Simulation summary

1. a-In–Ga–Zn–O with cation ratio In:Ga:Zn = 3:2:1, In atom (bonded to 5 O; 2.83 Å from the defect) at interstitial H (charge -1; as H on metal; nearest metals Zn at 1.6 Å, In at 1.9 Å, In at 2.8 Å, Ga at 3.1 Å and In at 3.4 Å): r²SCAN (remark: such values missed their lab check, which had only other elements; a learned potential made the glass; usually not the lowest form at this charge; includes a lasting rearrangement of the glass) ¹¹⁵In nuclear quadrupole coupling constant (C_Q) 252 MHz, electric field gradient asymmetry parameter 0.46
2. ordered In0.25Al0.75As (P-43m, No. 215), Au_In center, chemically ordered alloy: r²SCAN nearest-neighbour distance dNN of Au (neighbour: As), charge -1 2.54 angstrom, Au off-site displacement, q = -1 0.01 angstrom, nearest-neighbour distance dNN of Au (neighbour: As), charge -2 2.53 angstrom, Au off-site displacement, q = -2 0.02 angstrom
3. IGZO, O recoil, layered Ga/Zn-ordered phase, b < a < c, coordinated to 2 Ga + 2 Zn, 182 atoms, T = 0 K, direction [-0.03 -1 -0.16] at 44° to the closest bond, passing 0.7 Å from the Ga atom 3.9 Å along the path, one run at 17.2 eV recoil: HSE06 on r2SCAN geometries (remark: not checked against measurements) excess energy of the relaxed damaged cell over the undamaged cell 6.32 eV
4. Ni substituting for Ti at the coincidence interface of C54 TiSi2(001) with Si-terminated 3C-SiC(111), substituting for Ti 3.4 Å from the interface plane, one solute atom per 0.59 nm², matched at 3:7 surface cells, rotated by 10.7°, SiC strained by 1.6% and 1%, with a the shortest axis and c the longest: r²SCAN (remark: not checked against measurements; an idealized interface, with no sites tried inside the SiC) segregation energy from substitutional solution in the TiSi2 bulk (negative when the solute is bound) -1.05 eV
5. RuTi (Pm-3m, No. 221), vacancy-mediated migration of Os, on the Ti sublattice, in a pair with one Ti vacancy: PBEsol on r2SCAN geometries (remark: the same calculation in r2SCAN missed its lab check; may not be converged with the cell's size; an upper bound) extrinsic diffusion activation energy (fixed vacancy concentration) 2.80 eV
6. zinc-blende gallium antimonide (F-43m, No. 216), Vac_Sb center, net magnetization 0 μB (q = +1), 1 μB (q = 0): HSE (remark: one charge is never the lowest (negative U)) (0/+1) level relative to the valence band maximum 0.47 eV, (0/+1) level's depth below the conduction band minimum 0.30 eV
7. HCl-dosed β-Si3N4(0001) with 6.0 nm⁻² OH and 6.0 nm⁻² NH, at HCl coverage 4.0 nm⁻², cell area 1.50 nm²: r2SCAN+rVV10 (remark: a rebuilt layer, which a real surface needn't reach; the starting surface has a lower form) number of broken back bonds per cell 4
8. Mg and Hf co-doped wurtzite GaN (16.7% and 16.7% of cation sites, respectively), (0001) film, +2% biaxial strain, Ga32Mg8Hf8N48 SQS cell, homogeneous polarization switching via the h-BN-like structure: r2SCAN+rVV10 (remark: this method missed its lab check; real films switch at far lower fields) intrinsic coercive field from the maximum slope of the switching path, forward 20.8 MV/cm, theoretical intrinsic coercivity from the steepest slope of the polarization-reversal path, backward 20.9 MV/cm
9. O diffusion along the coincidence interface of Rh(111) with N-terminated wurtzite AlN(000-1), domain-matched at 4:3 surface unit cells, 30° twist, AlN carrying strains of -0.1% and -0.1%: r²SCAN (remark: this method missed its lab check; an idealized interface; metastable, as the host can rebuild around the defect) activation enthalpy of diffusion in the [-101] direction, including any defect formation enthalpy 1.73 eV, activation enthalpy of diffusion in the [1-21] direction, including any defect formation enthalpy 1.73 eV, activation energy in the easiest direction minus the bulk value 0.21 eV, activation energy in the easiest direction minus the bulk value, plus the segregation energy -1.11 eV
10. a bilayer of GaSe-type Ga2SSe (S-Ga-Ga-Se from the bottom) in AbbA CaaC stacking, sites lettered from the bottom, anions in capitals: optB86b-vdW (remark: not checked against measurements) potential step (top vacuum minus bottom vacuum) 510.4 mV, rigid-layer shear mode frequency 14.0 1/cm, layer-breathing mode (LBM) frequency for rigid layers 27.1 1/cm
11. AlI adsorbed on the mixed aluminum/rhodium-terminated (110) face of RhAl already covered with 7.9 phosphorus atoms per square nanometer, A = 1.01 nm²: rev-vdW-DF2 (remark: the surface itself rearranges; the layer rearranges into a lower form than its reference; the search may have missed a lower arrangement of the layer) nearest surface P distance from adsorbate Al 2.41 angstrom, nearest surface Rh distance from adsorbate Al 2.59 angstrom, d_min(Al_ads-Al_surf) 2.86 angstrom, d(Al–I) in the adsorbate 2.53 angstrom
12. H_i near the Si3N4/GaN interface, both polar faces of GaN, amorphous Si3N4 side of interface 1, 2.7 Å in, GaN Ga face (0001), bonds to 1 N when q = +2, to 1 Si when q = -1: HSE (remark: one site in one model; the H stays a proton, with its electrons on the stack's own atoms) net spin polarization N↑ − N↓ in charge state 0 1 μ_B, closest-neighbor bond length of the H atom, to N, charge state 0 1.019 angstrom, IAO partial charge on H (charge state 0) 0.29 e, largest Hirshfeld atomic magnetic moment, on Si, in charge state 0 0.47 μ_B
13. HfO2 (Pca21), Sr on Hf's site next to Ta on Hf's site, charge -2, spin 1/2, about C1 symmetry, nucleus: Ta with 7 O at 1.90 to 2.30 Å, part of the defect and with the most spin: PBEsol on HSE06 geometries (remark: transition-metal guests' couplings missed their lab check; much of the isotropic part may be the PAW potential's error; the PAW potential made test molecules' isotropic parts too large; the electron may be partly the host's own; the orbital term is left out, and may be large; the isotropic part lacks core polarization) A_iso(¹⁸¹Ta) -277 MHz
14. wurtzite gallium nitride, Vac_Ga-Be_Ga pair, N↑ − N↓ equivalent to 3 μB at q = -1 and 2 μB at q = -2, higher-lying local minimum at q = -2: HSE (remark: the spin is unsure; other motions may carry the capture; the carrier moves to other atoms on the way, and a lower barrier may exist; such barriers missed their lab check, and real ones can be far lower) electron capture barrier from Marcus theory (initial charge state -1) 0.47 eV
15. wurtzite aluminum nitride (P6_3mc, No. 186), Hf_Al-Ga_Al pair, charge 0, spin 1/2, about C1 symmetry, nucleus: N with 4 Al at 1.87 to 1.90 Å, 3.56 Å from the atom with the most spin: PBEsol on HSE06 geometries (remark: the sign means little, as η is near 1) ¹⁴N nuclear quadrupole coupling constant 0.10 MHz
16. gaseous IrCp(chd), name: (1,3-cyclohexadiene)(cyclopentadienyl)iridium: G0W0@ωB97X-D3(BJ)//ωB97X-D3(BJ) (remark: not checked against measurements) EB of occupied level 7 (numbered from the HOMO, degenerate levels grouped) 11.7 eV, EB of occupied level 8 (numbered from the HOMO, degenerate levels grouped) 12.4 eV, EB of occupied level 9 (numbered from the HOMO, degenerate levels grouped) 13.3 eV, EB of occupied level 10 (numbered from the HOMO, degenerate levels grouped) 13.6 eV, EB of occupied level 11 (numbered from the HOMO, degenerate levels grouped) 14.1 eV, EB of occupied level 12 (numbered from the HOMO, degenerate levels grouped) 14.5 eV
17. (100) face of Si0.5Ge0.5 with a dimer reconstruction of 2×1 periodicity and one chemisorbed chlorine per dimer atom, one impact of a neutral 25 eV Xe atom, normal incidence, aimed 0.1 Å from the highest Si atom, on a line passing 0.64 Å from an Cl 1.9 Å above the top and 0.10 Å from an Si at the top, slab at 0 K: r2SCAN molecular dynamics (remark: one trajectory, not a mean) maximum E_recoil over all Cl atoms of the slab 11.88 eV
18. dissociation of adsorbed Ru(acac)2(CO)2 into Ru(acac)(CO)2* and acac* on ruthenium(10-15) bearing a NH precoverage of 5.9 nm⁻², 1.69 nm² cell, acac: acetylacetonate: RPBE//rev-vdW-DF2 (remark: the layer rearranges into a higher form than its reference, and a lower one may exist; the search may have missed a lower arrangement of the layer; the clean surface was searched harder than the layer; DFT didn't follow the whole path; the clean surface's value is doubtful; it binds differently on the clean surface) coverage-induced shift of the transition-state energy from its clean-surface value, both relative to the gas phase 1.30 eV
19. decomposition of Mo(N(CH3)2)3* to Mo(N(CH3)2)2* and N(CH3)2* on the silicon-terminated (110) surface of Mo5Si3: RPBE//rev-vdW-DF2 (remark: this method puts whole depositions too far uphill) reaction energy with each species adsorbed separately -1.48 eV
20. amorphous Ga-Zn oxide (Ga:Zn = 2:1), O atom (neighbours Ga at 1.82 Å (which has 4 O), Ga at 1.83 Å (4 O), Zn at 2.01 Å (5 O)), defect-free, quenched sample 7, 1 eV broadening, energy scale calibrated to ZnO's measured peak: r2SCAN with half a core hole (remark: such values missed their lab check; a learned potential made the glass) rising-edge energy at 0.25 Mb in the O K-edge absorption spectrum 532.42 eV, E_centroid (O K-edge XAS, 528–548 eV) 539.24 eV, energy position of peak 1 of 4 in the O K-edge X-ray absorption near-edge structure 534.9 eV, O K-edge absorption peak energy (2nd of 4 peaks) 536.8 eV, O K-edge XANES peak position (peak 3 of 4) 539.0 eV, energy position of peak 4 of 4 in the O K-edge X-ray absorption near-edge structure 544.6 eV
21. uncoated rutile-phase SnO2(110), ordered monolayer of the sulfonic acid C12H26O3S (R-SO3H → RSO3* + H*, R = dodecyl, H* on a surface anion), 4.66 molecules per square nanometre, with 2 in the computational cell: optB88-vdW on rev-vdW-DF2 geometries (remark: not checked against measurements; sensitive to the slab's thickness; not every molecule is bonded to the surface) grafting energy per molecule from the vapour onto the ungrafted surface (favourable when negative) -3.54 eV
22. interstitial C at the asymmetric 61.9° grain boundary (1 -5 5)/(-7 -1 1) (Σ17) in fluorite CoSi2, site ranked 76 of 107 from the most stable by a learned potential, 0.99 solute atoms per nm²: GGA-PBEsol (remark: not checked against measurements; may depend on the cell's size) E(segregated) − E(most stable site in bulk CoSi2) 1.25 eV
23. clean Ir(111), gain peak (mostly the C-H stretch of CH bonded to two C and Ir; the lower in wavenumber of 2 such) in the infrared difference spectrum (after less before, reacting groups only, field normal to the surface, 20 cm-1 line width) of the step RuCp2 → Ru(C5H5)* + C5H5*, simulation cell of 1.0 nm²: r2SCAN+rVV10 (remark: not checked against measurements; the product may have lower forms) increase in infrared intensity per cell (equivalent single line of the same height) 1.0 km/mol
24. shorted metal-ferroelectric-metal structure of Pca2_1 Hf0.5Zr0.5O2(001) with W(110) as top and bottom electrodes, bcc tungsten constrained to the film's in-plane cell, ordered alloy 8 cationic layers thick, one domain, sharp interfaces, 1/6 surplus oxygen per outer-layer cation on the top-electrode side, polarization defined against cubic fluorite and pointing to that side: r2SCAN+rVV10 (remark: not checked against measurements) out-of-plane internal field E_int in the film (positive if parallel to the polarization) 2.5 MV/cm